Computed values

As measured, PbSe (Fm-3m) has a zone-centre TO phonon of 44 cm⁻¹ (300 K). B1 PbSe was studied in r2SCAN+rVV10 (remark: without LO-TO splitting), where its maximum zone-center phonon frequency (no LO-TO splitting) equals 44 cm-1.
Within DFT (r2SCAN), PbPtO4 (I41md) (remark: without LO-TO splitting) is found to have a maximum zone-center phonon frequency (no LO-TO splitting) of 732 cm-1.
Y$_{2}$S$_{3}$ (P$\bar{3}$m1) was studied in SevenNet-0 (machine-learned potential) (remark: without LO-TO splitting), where its maximum zone-center phonon frequency (no LO-TO splitting) equals 284 cm-1.
Within hybrid DFT (HSE06), CaCo2SiSb (I4mm) (-2.4% biaxial strain in the (001) plane) (remark: without LO-TO splitting) is found to have a maximum zone-center phonon frequency (no LO-TO splitting) of 414 cm-1.
Nb$_{2}$GaC MAX phase (+2.4% biaxial strain in the (10-10) plane, other dimensions held) was studied in DFT (r2SCAN) (remark: without LO-TO splitting), where its maximum zone-center phonon frequency (no LO-TO splitting) equals 618 cm-1.
WMoIrCo (Pmmm) was studied in DFT (PBEsol) (remark: without LO-TO splitting), where its maximum zone-center phonon frequency (no LO-TO splitting) equals 230 cm-1.
ZrIrCoAl (F$\bar{4}$3m) (+2.4% biaxial strain in the (001) plane, other dimensions held) was studied in MACE-MPA-0 (machine-learned potential) (remark: without LO-TO splitting), where its maximum zone-center phonon frequency (no LO-TO splitting) equals 270 cm-1.
Within hybrid DFT (HSE06), Cu$_{2}$AuSn$_{2}$ (P3m1) (at 3 GPa) (remark: without LO-TO splitting) is found to have a maximum zone-center phonon frequency (no LO-TO splitting) of 197 cm-1.
Within DFT (PBEsol), CsCl-type TiCu (on the lattice of TiRu) (remark: without LO-TO splitting) is found to have a maximum zone-center phonon frequency (no LO-TO splitting) of 203 cm-1.
Within DFT (r2SCAN), NaSr$_{2}$InI$_{2}$Br$_{4}$ (P1) (at 1 GPa) (remark: without LO-TO splitting) is found to have a maximum zone-center phonon frequency (no LO-TO splitting) of 161 cm-1.
Within DFT (PBEsol), MgPb$_{2}$SnS$_{4}$ (C2/m) (remark: without LO-TO splitting) is found to have a maximum zone-center phonon frequency (no LO-TO splitting) of 244 cm-1.
MgMoCu$_{2}$ (P4/mmm) was studied in DFT (PBEsol) (remark: without LO-TO splitting), where its maximum zone-center phonon frequency (no LO-TO splitting) equals 268 cm-1.
BaHSBr (P6$_{3}$mc) was studied in DFT (PBEsol) (remark: without LO-TO splitting), where its maximum zone-center phonon frequency (no LO-TO splitting) equals 2614 cm-1.
Within MACE-MPA-0 (machine-learned potential), Ru$_{2}$Al$_{2}$Ge (P$\bar{3}$m1) (remark: without LO-TO splitting) is found to have a maximum zone-center phonon frequency (no LO-TO splitting) of 319 cm-1.
ZnHgSn2O6 (R3) (on the lattice of ZnHgPb2O6) was studied in SevenNet-l3i5+D3(BJ) (machine-learned potential) (remark: without LO-TO splitting), where its maximum zone-center phonon frequency (no LO-TO splitting) equals 563 cm-1.
Within DFT (r2SCAN), ordered GaP$_{0.2}$As$_{0.8}$ (I$\bar{4}$m2) (on the lattice of In5PAs4) (remark: without LO-TO splitting) is found to have a maximum zone-center phonon frequency (no LO-TO splitting) of 276 cm-1.
Within optB86b-vdW, B2 TiRu (remark: without LO-TO splitting) is found to have a maximum zone-center phonon frequency (no LO-TO splitting) of 226 cm-1.
Ta$_{2}$CB (P$\bar{6}$m2) was studied in DFT (PBEsol) (remark: without LO-TO splitting), where its maximum zone-center phonon frequency (no LO-TO splitting) equals 713 cm-1.
Na$_{2}$AcYS$_{4}$ (P2/m) (at 1.5 GPa) was studied in DFT (r2SCAN) (remark: without LO-TO splitting), where its maximum zone-center phonon frequency (no LO-TO splitting) equals 283 cm-1.
Within hybrid DFT (HSE06), Hf$_{2}$ZrN (Immm) (remark: without LO-TO splitting) is found to have a maximum zone-center phonon frequency (no LO-TO splitting) of 570 cm-1.
Within DFT (r2SCAN), Sr$_{3}$Ti$_{2}$ZrO$_{9}$ (P$\bar{3}$m1) (+2.4% biaxial strain in the (0001) plane) (remark: without LO-TO splitting) is found to have a maximum zone-center phonon frequency (no LO-TO splitting) of 811 cm-1.
Fr2NbSeCl5 (I4mm) (+3% uniaxial strain along [001], other dimensions held) was studied in DFT (r2SCAN) (remark: without LO-TO splitting), where its maximum zone-center phonon frequency (no LO-TO splitting) equals 337 cm-1.
Within PET-OMat-S (machine-learned potential), Li2HgSnSeTe3 (Cm) (+1.6% uniaxial strain along [010]) (remark: without LO-TO splitting) is found to have a maximum zone-center phonon frequency (no LO-TO splitting) of 338 cm-1.
Within r2SCAN+D3(BJ)-ATM, Sr$_{2}$Cu$_{2}$MgO$_{2}$Se$_{2}$ (I4/mmm) (remark: without LO-TO splitting) is found to have a maximum zone-center phonon frequency (no LO-TO splitting) of 561 cm-1.